First-principles data

| Formula | Space group | Functional | Average imaginary part of the interband relative permittivity (800–2500 nm) |
|---|---|---|---|
| Er1 Sn2 Zn1 | P4/nmm | r²SCAN | 28 |
| MoRh2Ir | Cmcm | r²SCAN | 53 |
| Ir2 Mn1 Ni1 | P4/mmm | r²SCAN | 56 |
| Ca3 Pd1 Si3 | Cmcm | r²SCAN | 21 |
| HfMoSi | Pnma | r²SCAN | 36 |
| ZrTaIr2 | Amm2 | r²SCAN | 30 |
| La8SiSe4S3 | R-3m | r2SCAN+rVV10 | 12 |
| C4 La2 Ru1 | Ibam | r²SCAN | 18 |
| Ca2NiIrSn4 | Amm2 | r²SCAN | 25 |
| LaIr4Ge2 | P42/mnm | r²SCAN | 24 |
| Ba3 Bi2 Ge2 | Immm | r2SCAN+rVV10 | 17 |
| Ir1 Pt2 Rh5 | I4/mmm | r²SCAN | 84 |
| Ti5MoFe4 | P4/mmm | r²SCAN | 30 |
| Cu1 Ge2 Zr2 | C2/m | r²SCAN | 27 |
| As4 Hf1 Sc1 Y2 | P2/m | r²SCAN | 4.2 |
| Au4 Ge1 P10 | R3m | r²SCAN | 7.1 |
| Cu1 Ni2 Sc2 | Immm | r²SCAN | 37 |
| Hf2 Nb1 Si2 | P4/mbm | r²SCAN | 31 |
| B4 Ce1 Ru4 | I41/acd | r²SCAN | 38 |
| Ga1 Rh1 Ti2 | Cmmm | r²SCAN | 35 |
| AgAu3Ga2 | C2/c | r²SCAN | 47 |
| C3 La3 Mo1 | Cmcm | r²SCAN | 13 |
| Al1 Hf2 Si1 | Amm2 | r²SCAN | 19 |
| CaCoC | P21/c | r²SCAN | 24 |